DFT results

Fe2CoNi4 (Imm2)
functional: DFT-r2SCAN
volume: 10.9 Å³/atom

Fe3InPt4 (Pmmm)
functional: DFT-PBEsol
frequency of the lowest Γ-point optical mode (negative values denote imaginary frequencies): 65.66 cm^-1

Co2MoTi3 (P-3m1)
functional: DFT-PBEsol
magnetic moment: 0.03 μB per atom

BeSSe2Zn2 (Imm2)
functional: PET-OMAD-S (machine-learned potential)
remark: without LO-TO splitting
highest-frequency Γ mode without LO–TO splitting: 525 cm^-1

Ac2LiOsSe6 (Fm-3m)
functional: DFT (LDA)
volume: 22.4 Å³/atom

Zr2MnRh (Immm)
functional: MACE-MPA-0 (machine-learned potential)
speed of sound (shear waves, polycrystal): 2.454 km s⁻¹
Debye temperature from elastic constants: 317.2 K

Li2MgS2Se2Si (Pm), Pm order with 50% unlike pairs
functional: DFT-r2SCAN
remark: doubtful: it includes the strain energy of another functional's geometry
formation energy: -1.23 eV/atom

Al2CrRh4Ru (P4/mmm)
functional: SevenNet-l3i5 (machine-learned potential)
VRH shear modulus G: 68.10 GPa
Hill-averaged Young's modulus: 183.6 GPa
C11: 253.0 GPa
C12: 154.4 GPa
C13: 187.8 GPa
C33: 254.9 GPa

SbAs3Se6 (P21/m), -0.8% uniaxial strain along [100]
functional: HSE06+D3
calculated E_gap: 0.90 eV

K2CuAuI6 (I4/mmm)
functional: EV93
hole effective mass (harmonic mean over directions): 0.296 m₀
median optical transition energy: 1.229 eV

Na2PtC6N6 (P-31m), +1.5% biaxial strain in the (0001) plane, other dimensions held
functional: DFT-PBEsol
me*: 3.01 m₀

Kr (P63/mmc)
functional: r2SCAN+D3(BJ)
me*: 0.47 m₀
expt.: Kr (solid, Fm-3m): electron mass = 0.5 m_e (from Wannier series of methyl iodide impurity, impurity absorption spectra)

BaMoF6 (R-3), +2.25% shear strain between [11-20] and [0001]
functional: DFT-HSE06
largest local magnetic moment (spin contribution): 1.731 Bohr magnetons

Nb2TaSiGe5 (C2), +2.4% biaxial strain in the (001) plane, other dimensions held
functional: DFT-PBEsol
density of states within about 0.2 eV of the Fermi energy: 0.389 states/eV per atom
total energy per atom referenced to zero strain: 20.28 meV per atom
average in-plane stress (σxx + σyy)/2 (tensile > 0): 8.181 GPa

CdHg3STe3 (Pmm2)
functional: LAK
spectral reflectance at 589 nm: 35.31 %
real part of the complex refractive index at 589 nm: 3.532
extinction coefficient κ (λ = 589 nm): 1.140
real part of the complex refractive index at 193 nm: 1.775
extinction coefficient κ (λ = 193 nm): 1.993

FeLa2MgSe6 (R-3)
functional: DFT-HSE06
magnetic moment: 0.08 μB per atom

I5RbZn2 (C2)
functional: DFT-HSE06
volume: 44.3 Å³/atom

CoCu11 (C2/m), +1.5% biaxial strain in the (010) plane
functional: MEAM (force field)
volume: 12.0 Å³/atom

NPtV3 (Pm-3m)
functional: DFT-r2SCAN
bulk modulus B: 268 GPa

Ta12TiW2Zr (Fm-3), +3% uniaxial strain along [110]
functional: DFT-r2SCAN
volume: 18.4 Å³/atom

Sc3Mn2Ag (P4/mmm)
functional: DFT-r2SCAN
remark: doubtful: it relaxed to a cell whose proportions differ from the given one's by over 8%
density of states within about 0.2 eV of the Fermi energy: 1.121 states/eV per atom
spin polarisation near the Fermi level: -40.31 %
VRH shear modulus G: 30.77 GPa
Hill-averaged Young's modulus: 80.19 GPa
C11: 91.70 GPa
C12: 53.70 GPa

Al5CoPt4 (P4/mmm), +4.5% shear strain between [001] and [100]
functional: DFT-HSE06
magnetic moment: 0.12 μB per atom

Ca4ClS2Sb (I4/mmm)
functional: OFR2
calculated E_gap: 1.33 eV

AuNi3O (Pm-3m)
functional: DFT-r2SCAN
volume: 11.3 Å³/atom